Calculated properties

CuHg2GaTe4 [I-42m]
functional: TM
remark: doubtful: it includes the strain energy of another functional's geometry
formation enthalpy: -0.1 eV/atom

In2Al4N5As [P3m1, No. 156], neutral vacant Al site (Va_Al) (site 2 of 4), cell size N_atoms = 48
functional: DFT (PBEsol)
calculated electronic gap between occupied and empty levels: 0.000 eV

La2AgCu [P4/mmm, No. 123], (110) face, 10.5 Å thick film
functional: r²SCAN+SOC
remark: doubtful
average DOS within approximately ±0.2 eV of the Fermi level: 0.977 states/eV per atom

YInV2O8 [I-4m2, No. 119], (100) face, 3.5 Å thick film
functional: HSE06 hybrid DFT
E_vac − E_CBM: 4.5 eV